DFT results

Q: What does DFT-PBE give for BaK2S2 in P-3m1 (remark: doubtful)?
A: The mh* (harmonic average over directions) is 2.717 m0.

Task: estimate the PBE+U result for Ca3ZnF8 in Cmmm (-3.6% biaxial strain in the (100) plane) (remark: doubtful).
Answer: mh* (harmonic average over directions) 5.774 m0

Q: What does DFT-PBEsol give for Cs2LiIrC6N6 in Fm-3m, no. 225 (under biaxial strain of +3.6% in the (001) plane, other dimensions fixed) (remark: doubtful)?
A: The mh* (harmonic average over directions) is 2.385 m0.

Task: estimate the vdW-DF-C09 result for Pb3SO6 in Cmcm, no. 63 (remark: doubtful).
Answer: mh* (harmonic average over directions) 3.849 m0